We ran r²SCAN+rVV10 on the etch step *WO2 + *F → WO2F(g) (the W is an adatom, and takes F from the terrace) on W(110) + 3.5 F nm⁻² (terrace) (1.13 nm² surface cell) and found that its Bader charge of the reacting F atom at the transition state is -0.72 e.
When the etch step *RhF3 + *F → RhF4(g) (the Rh is an adatom, and takes F from the terrace) on Rh(111) + 9.1 F nm⁻² (terrace) (0.99 nm² surface cell) is calculated with r²SCAN+rVV10 (remark: r2SCAN+rVV10's magnetism here may be an artefact), the Bader charge of the reacting F atom at the transition state is -0.60 e.
When the etch step *MoOF + *F → MoOF2(g) (the Mo is an adatom, and takes F from the terrace) on Mo(110) + 3.6 F nm⁻² (terrace) (1.12 nm² surface cell) is calculated with r²SCAN+rVV10, the Bader charge of the reacting F atom at the transition state is -0.72 e.